Simulation summary

Formula & Symmetry & Theory & Remark & Highest zone-center phonon frequency [cm-1] \\
\hline
Pd-Fe-Pt compound Pd$_3$FePt$_4$ & P4/mmm, tetragonal & PET-OMat-S (machine-learned potential) & without LO-TO splitting & 240 \\